We ran HSE06 on Y4U2O11 (C2) and found that its calculated E_g (direct) is 3.05 eV.

When CrScK₂O₄ (P2/m) is calculated with r²SCAN+U, the K 3p orbital occupancy per atom is 5.9, the occupied K 3p band centre relative to the VBM is -13.48 eV, the Sc 3d orbital occupancy per atom is 1.2, the occupied Sc 3d band centre relative to the VBM is -3.08 eV, the Cr 3d orbital occupancy per atom is 4.1 and the occupied Cr 3d band centre relative to the VBM is -2.00 eV.